Crystal & Symmetry & Case & Functional & Remark & Result \\
\hline
tetragonal SnIn & #123 & +2% strain applied along the [100] axis & optPBE-vdW & doubtful: the k-mesh, or the interpolation on it, may be too coarse; without LO-TO splitting & highest zone-center phonon 81 cm-1 \\
monoclinic Li2ThSr2S5 & #12 & - & PBEsol & - & volume 22.5 Å³/atom \\
hexagonal Cr3N & #182 & - & GAM & without LO-TO splitting & highest zone-center phonon 626 cm-1 \\
tetragonal LiNaRb2Te2 & #115 & - & SevenNet-l3i5 (machine-learned potential) & - & bulk modulus 15 GPa \\